Task: estimate the r²SCAN+rVV10 result for freestanding monolayer 2H-WS2 with CN at the S site (remark: such values missed their lab check).
Answer: (+/0) level relative to the valence band maximum 0.54 eV, (+/0) level's depth below the conduction band minimum 1.43 eV, defect level ε(+1/0) with respect to the vacuum level -5.41 eV, (0/-) level relative to the valence band maximum 1.67 eV, (0/-) level's depth below the conduction band minimum 0.30 eV and defect level ε(0/-1) with respect to the vacuum level -4.28 eV

Q: What does rev-vdW-DF2 give for the reaction RhCl(PF3)2(g) → Rh(s) + 2 PF3(g) + 1/2 Cl2(g) (remark: this method missed its lab check, putting depositions too far uphill)?
A: The reaction energy without zero-point or thermal corrections is 0.74 eV, the thermodynamic driving force as ΔG of reaction at 200 °C, each gas at 1 bar is -0.38 eV, the thermodynamic driving force as ΔG of reaction at 300 °C, each gas at 1 bar is -0.58 eV and the thermodynamic driving force as ΔG of reaction at 400 °C, each gas at 1 bar is -0.79 eV.

Q: What does HSE06 on r²SCAN geometries give for an In atom (bonded to 5 O; 3.71 Å from the defect) at interstitial H (charge -1; as a hydroxyl; nearest metals Zn at 2.5 Å, In at 2.6 Å, In at 2.6 Å, Ga at 2.7 Å and Zn at 2.9 Å) in amorphous In-Ga-Zn-O (In:Ga:Zn = 5:1:6) (remark: such values missed their lab check, which had only other elements; a learned potential made the glass; it may ionize in a larger cell; metals trap two of the electrons, and in HSE06 such forms are almost never as stable as charge +1; the sign means little, as η is near 1)?
A: The ¹¹⁵In quadrupolar coupling constant C_Q is -168 MHz.

Q: What does r²SCAN+rVV10//rev-vdW-DF2 give for the formation of MoO(NH)Cl* and HCl* from MoO(NH)Cl2* and H* on the (001) facet of β-Mo2N terminated by both molybdenum and nitrogen (remark: this method puts whole depositions too far uphill)?
A: The energy change of the surface reaction, each species adsorbed on its own is 2.47 eV.

Task: estimate the ωB97M-V//ωB97X-D3(BJ) result for the gas-phase dissociation HfEt → Hf + C2H5 (remark: not checked against measurements; an atom's spin-orbit lowering may be too small).
Answer: BDE at 0 K 2.71 eV

Q: What does HSE06-D3(BJ)//r²SCAN+rVV10 give for the etch step (*Si)3Si• + IF5(g) → (*Si)3SiF + IF4(g) (the dangling bond taking F from IF5) on Si(111), with one F on each top Si atom (1.15 nm² cell) (remark: not checked against measurements)?
A: The pre-reaction adsorption energy, negative for a bound state is -0.39 eV, the energy of the separated products relative to the separated reactants is -1.69 eV, the ΔE_rxn (separated reactants → adsorbed products, before desorption) is -1.78 eV and the desorption energy of the product molecule is 0.09 eV.

Q: What does r²SCAN+rVV10 give for the etch step (*CH2)2(*O)SiF + HF(g) + HF(g) → (*CH2)(*O)SiF2 + *CH3 + HF(g) (HF breaking the Si-C back bond, with a second HF as the proton's relay; CH2 in place of two of the site's O neighbours) on α-cristobalite SiO2(101) with 4.9 single silanols per nm² (1.63 nm² cell) (remark: this method missed its lab check on barriers)?
A: The intrinsic activation energy (relative to the adsorbed reactant) is 2.50 eV, the transition state energy with respect to the separated reactants is 1.24 eV and the reverse barrier from the adsorbed products is 2.74 eV.

Task: estimate the B2GP-PLYP-D3(BJ)//ωB97X-D3(BJ) result for the gas-phase dissociative electron attachment e⁻ + SnMe3F → SnMe2F⁻ + CH3 (remark: not checked against measurements).
Answer: 0 K thermochemical limit for the reaction 0.79 eV

Q: What does r²SCAN with a full core hole give for an O atom (neighbours In at 2.08 Å (which has 6 O), In at 2.16 Å (5 O), In at 2.26 Å (5 O), In at 2.26 Å (6 O)) in amorphous In-Ga-Zn-O (In:Ga:Zn = 2:1:1) (defect-free, quenched sample 3, 1 eV broadening, energy scale calibrated to ZnO's measured peak) (remark: not checked against measurements; a learned potential made the glass)?
A: The O K-edge XAS peak cross-section (1st of 3 peaks) is 0.94 Mb, the σ_peak (O K-edge, 2nd of 3 peaks) is 0.74 Mb and the σ_peak (O K-edge XAS, peak 3 of 3) is 0.88 Mb.

Task: estimate the r²SCAN with spin–orbit coupling + Boltzmann transport with a constant mean free path result for hafnium(III) iodide (HfI3) (P6_3/mcm, No. 193) (r2SCAN structure) (remark: not checked against measurements; without dispersion, so weakly bound layers or chains may lie too far apart).
Answer: transverse ordinary magnetoresistance Δρ/ρ0 (three-axis mean, B × mean free path = 100 T·nm) 1.4 %, transverse ordinary magnetoresistance Δρ/ρ0 (three-axis mean, B × mean free path = 1000 T·nm) 47 %, longitudinal orbital MR (three-axis average, field × mean free path = 100 T nm) 0.19 % and longitudinal orbital MR (three-axis average, field × mean free path = 1000 T nm) 3.6 %

Task: estimate the RPBE on rescaled r²SCAN geometries result for a self-supporting film (orientation (010), thickness 0.67 nm) of nickel monosilicide (NiSi) (Pnma, No. 62) (4 atomic layers) (remark: not checked against measurements).
Answer: per-atom excess energy E_exc vs. bulk (0 K) 0.378 eV atom⁻¹ and excess energy per unit nominal surface area at 0 K 1.65 J/m^2

Task: estimate the r²SCAN on r²SCAN+rVV10 geometries result for an O atom (bonded to 2 O) of intact adsorbed O3 on Si0.5Ge0.5(100)-(2×1) with the dangling bond of every dimer atom saturated by one H (coverage 0.82 per nm²) (remark: one random arrangement of the alloy; at best metastable, as a reacted form is lower; a bond of the surface opens).
Answer: Bader charge on O in the ground state -0.04 e

Q: What does transition-state theory on optB88-vdW//r²SCAN+rVV10 give for tricarbonyl(trimethylenemethane)ruthenium adsorbed on a full inhibitor layer of 3-hexyne (bound by hexyne + H* → C6H11*; 2.8 per nm²) on Cu2O(100) with 5.6 bridging OH per nm² (a model of copper's native oxide) (1.43 nm² cell) (remark: not checked against measurements; with estimated vibrations)?
A: The log10 of the rate coefficient for molecular desorption in s⁻¹ at 150 °C is 11.0, the log10 of the rate coefficient for molecular desorption in s⁻¹ at 250 °C is 12.3 and the log10 of the rate coefficient for molecular desorption in s⁻¹ at 350 °C is 13.1.

Q: What does HSE06 give for interstitial O in a stack of amorphous HfO2 between Ru(0001) electrodes (3.5 Å inside the electrode from interface 1, 10.5×10¹³ per cm²) (remark: one site in one model; run without spin; only its sign was checked against measurements)?
A: The ΔSBH for electrons (positive = increase in effective work function) is 0.04 eV.

Task: estimate the r2SCAN result for a (100) slab of platinum dialuminide (PtAl2) (Fm-3m, No. 225) (fluorite-type structure, 17.7 Å slab, with a stepped cut in a cell of 4.17 × 8.34 Å, on one of the slab's two faces, for the Pt atom 1.02 Å below the outermost atom).
Answer: Bader effective charge Q -3.56 e and minimum Pt-Al distance 2.5 Å

Task: estimate the HSE06 on r²SCAN geometries result for a Zn atom (bonded to 5 O at 2.01 to 2.27 Å) in amorphous In-Ga-Zn oxide (In:Ga:Zn = 2:1:2) (defect-free, quenched sample 1) (remark: such values missed their lab check; a learned potential made the glass).
Answer: zinc-67 quadrupolar coupling C_Q -14.4 MHz

Q: What does r2SCAN give for C migration by the interstitial mechanism in TaN (P-6m2) (at rest C takes a site of N and pushes that atom out, at the highest saddle for diffusion within the (001) plane, C next to 3 N and 6 Ta)?
A: The Bader charge on C is -1.12 e and the Bader atomic volume of carbon is 8.2 Å³.

Q: What does r²SCAN+rVV10 give for the reaction Mo(cht)(CO)3 → C10H7MoO3* + H* (by C-H scission; Mo(cht)(CO)3 = tricarbonyl(cycloheptatriene)molybdenum) at a full inhibitor layer of acetic acid (bound by AcOH → C2H3O2* + ½ H2; 7.4 per nm²), less one molecule per cell, on clean W(110) (1.48 nm² cell) (remark: not checked against measurements; a lower path may exist)?
A: The ETS relative to the separated reactants is 2.73 eV, the Ea from the adsorbed state is 3.27 eV and the ΔETS = ETS(with inhibitor) − ETS(without inhibitor), best site on each surface is 8.84 eV.

Task: estimate the transition-state theory on ωB97M-V//r²SCAN+rVV10 result for the reaction [C6H5S]* + HfCl4 → Cl* + [C6H5S]HfCl3 at a full inhibitor layer of benzenethiol (bound by PhSH + NH2* → C6H5S* + NH3; 3.4 per nm²) on amorphous Si3N4 with 4.3 NH2 and 4.3 NH per 100 Å² of surface (1.16 nm² cell, gas at 10 Pa) (remark: not checked against measurements; its edge-sharing tetrahedra may be unusually reactive; one patch of a glass that a learned potential made; the slab has a lower form; with estimated vibrations).
Answer: log10 of the first-order rate constant for reaction of the adsorbed species, in s⁻¹, at 250 °C -9.4

Q: What does DD-PBE0 give for N occupying the oxygen site in amorphous 4:2:3 In-Ga-Zn oxide (at an O site originally bonded to Zn at 1.94 Å, In at 2.12 Å, In at 2.24 Å, In at 2.28 Å) (remark: a learned potential made the glass; not checked against measurements, and a related check on crystals missed; one site in one model)?
A: The (+/-) level's depth below the conduction band minimum is 1.17 eV and the (+/-) level relative to the valence band maximum is 1.78 eV.

Q: What does LAK on r²SCAN geometries give for an O atom (bonded to 2 In and 1 Zn; 3.93 Å from the defect) at an O vacancy holding one H (charge -1; as H on metal; the missing O was bonded to 2 In and 1 Zn; nearest metals In at 2.0 Å, In at 2.1 Å, Zn at 2.7 Å, Zn at 3.5 Å and In at 3.6 Å) in amorphous InGaZnO4 of low density (5.53 g/cm³) (remark: such values missed their lab check; a learned potential made the glass; it may ionize in a larger cell; metals trap two of the electrons, and in HSE06 such forms are almost never as stable as charge +1)?
A: The electric quadrupole coupling constant C_Q of the O-17 nucleus is 4.38 MHz.

Task: estimate the r²SCAN-D4//ωB97X-D3(BJ) result for the gas-phase dissociative ionization e⁻ + SiH3(OSiMe3) → SiH3 + OSiMe3⁺ (rearranged) + 2 e⁻ (remark: not checked against measurements).
Answer: 0 K thermochemical limit for the reaction 11.30 eV

Task: estimate the PBEsol on r²SCAN+rVV10 geometries result for an unsupported 8-cation-layer slab model of the (10-10) surface of α-Al2O3 (corundum, R-3c) (indexed on a 4.8 × 4.8 × 13.0 Å cell, 2×1 cell, bare, doped with 1 Y for Al per 123 Å² cell, dopants in the second cation layer) (remark: the same calculation in r2SCAN+rVV10 missed its lab check).
Answer: Y segregation energy relative to the slab centre (negative if favourable) -2.405 eV per Y

Q: What does transition-state theory on optB88-vdW//r²SCAN+rVV10 give for bis(cyclopentadienyl)dihydridomolybdenum adsorbed on a full inhibitor layer of acetylacetone (enol) (bound by Hacac → C5H7O2* + ½ H2; 3.4 per nm²), less one molecule per cell, on clean TiN(100) (1.78 nm² cell, gas at 10 Pa) (remark: not checked against measurements; with estimated vibrations)?
A: The log10 θeq of the intact molecule at 250 °C, neglecting reactions is -7.7.

Q: What does ωB97X-D3(BJ) give for the gas-phase abstraction WOF4 + CH3 → WOF3 + CH3F?
A: The ΔS‡ (298 K, 1 bar, doublet path, vs. separated reactants) is -118.5 J/(mol K) and the vibrational zero-point component of Δ‡H on the doublet PES referenced to the separated reactants is 11.4 kJ mol⁻¹.

Q: What does harmonic transition-state theory on RPBE//rev-vdW-DF2 give for the dissociation of adsorbed COOH into adsorbed COH and O on Pt(111)?
A: The log₁₀ of the forward rate constant kf (s⁻¹) at 200 °C is -12.7, the log₁₀ of the forward rate constant kf (s⁻¹) at 300 °C is -8.2, the log₁₀ of the forward rate constant kf (s⁻¹) at 400 °C is -5.1 and the 300 °C reverse rate constant per site at unit coverages, log10(k/s⁻¹) is -1.5.

Task: estimate the r²SCAN+rVV10//rev-vdW-DF2 result for the loss of one H atom from adsorbed CH3 to the Al/Ni-terminated NiAl(110) surface, leaving CH2* and H* (remark: not checked against measurements).
Answer: energy change of the surface reaction, each species adsorbed on its own 0.36 eV

Task: estimate the binary-encounter-Bethe (BEB) theory on Hartree-Fock orbitals with an ωB97M-V threshold result for gaseous Ta(OMe)3 (name: trimethoxotantalum) (remark: not checked against measurements; Hartree-Fock's electronic state may differ from DFT's).
Answer: maximum total electron-impact ionization cross section 18.4 Å² and energy of the electron-impact ionisation cross-section maximum 78 eV

Task: estimate the HSE06 on r²SCAN geometries result for an In atom (neighbours O at 2.09, 2.10, 2.10 and 2.25 Å; nearest metal Ga at 3.21 Å; 2.03 Å from the defect) with the most spin in its sphere at an O vacancy holding one H (charge 0; as H on metal; the missing O was bonded to 2 In, 1 Ga and 1 Zn; nearest metals In at 1.9 Å, In at 2.0 Å, In at 2.6 Å, In at 2.8 Å and Ga at 3.4 Å) in amorphous In-Ga-Zn-O (In:Ga:Zn = 2:3:1) (remark: not checked against measurements; a learned potential made the glass; this method's Ga and In couplings were 30 to 70% too small in two measured radicals; the isotropic part lacks core polarization; this form is never the stable one in HSE06).
Answer: ¹¹⁵In isotropic hyperfine coupling constant 2063 MHz, principal value of A(¹¹⁵In) with the smallest magnitude 2012 MHz, A_mid(¹¹⁵In) (hyperfine principal value of intermediate magnitude) 2016 MHz and largest-magnitude eigenvalue of the In-115 hyperfine matrix 2163 MHz

Task: estimate the r²SCAN ΔSCF on r²SCAN+rVV10 geometries result for a surface O atom (bonded to 3 Hf, and to Ru of the adsorbate; 1.3 Å below the adsorbate-free surface's top heavy atom) beside intact adsorbed RuO4 on hydroxylated (-111) surface of monoclinic HfO2 with 2.3 terminal and 2.3 bridging OH groups per nm² (coverage 0.76 per nm²) (remark: its lab check passed, but had no case like this).
Answer: oxygen 1s ionisation energy referred to the adsorbate-free surface's vacuum level after calibration against a single measured line 535.11 eV, O 1s core-level shift with respect to the substrate line -0.09 eV, initial-state contribution to the O 1s core-level shift relative to the substrate peak 0.33 eV and final-state component of the O 1s CLS (referenced to the substrate line) -0.42 eV

Task: estimate the r2SCAN result for the hydrogen–hydrogen complex (H_i–H_i) in wurtzite beryllium monoxide (P6_3mc, No. 186) (charge 0, atom: O with 4 Be at 1.61 to 1.72 Å, 1.8 Å from the defect).
Answer: ground-state Bader charge of O -1.71 e and O Bader charge variation ΔQ with respect to the perfect lattice 0.01 e

Q: What does PBEsol give for YPd2Ga (Pnma) (r2SCAN structure, axes c < b < a)?
A: The a-axis ρ₀λ figure of merit in the constant-mean-free-path approximation is 21.1 ×10⁻¹⁶ Ω m², the ρ₀λ product along b (constant mean free path approximation) is 11.5 ×10⁻¹⁶ Ω m², the ρλ along the c axis at constant λ is 22.3 ×10⁻¹⁶ Ω m² and the ρ0λ from the directionally averaged conductivity in the constant-mean-free-path approximation is 16.7 ×10⁻¹⁶ Ω m².